First-principles data

compound  symmetry  functional  ΔH_f [eV/atom]
CuAgZnGa  P4mm  r2SCAN  -0.01
Mo2Pt  I41/amd  r2SCAN  -0.14